formula  space group  theory  magnetic moment [Bohr magnetons per atom]
cubic Ni1 P1 S1  No. 198  PBE  0.00
tetragonal Cs1 Ge2 Pt2  No. 139  r2SCAN  0.00
Hf5NiSb2  I4/mcm  r2SCAN  0.19
orthorhombic Cu1 La1 Te2  No. 62  r2SCAN  0.00